First-principles data

Task: estimate the GGA-PBE result for the L12 PtCu₃ (111) surface (slab thickness = 4.2 Å) (remark: doubtful: it includes the strain energy of another functional's geometry).
Answer: surface energy 1.37 J/m2

Task: estimate the DFT-LDA result for the Al₂CuAu (100) surface in P2₁/m (slab thickness = 6.2 Å) (remark: doubtful: it includes the strain energy of another functional's geometry).
Answer: surface energy 1.41 J/m2

Q: What does r²SCAN give for the HfSiC₂ (112̄0) surface in R3m (slab thickness = 8.2 Å)?
A: The surface energy is 1.64 J/m2.

Q: What does PET-OMat-S (machine-learned potential) give for the Sc₃Y₂N₅ (010) surface in Immm (slab thickness = 9.3 Å)?
A: The surface energy is 1.01 J/m2.

Task: estimate the WC result for the NaH (001) surface in Fm3̄m (slab thickness = 21.5 Å) (remark: doubtful: it includes the strain energy of another functional's geometry).
Answer: surface energy 0.22 J/m2

Task: estimate the rigid-ion Morse (force field) result for the GeSiO₄ (100) surface in P4̄2₁m (slab thickness = 6.5 Å).
Answer: surface energy 1.90 J/m2

Task: estimate the GGA-PBE result for the (11-20) surface of RbScO2 in P63/mmc (8.2 Å film).
Answer: surface energy 0.63 J/m2

Task: estimate the GGA-PBEsol result for the Co₂GeSi (100) surface in P2₁ (slab thickness = 8.9 Å).
Answer: surface energy 1.76 J/m2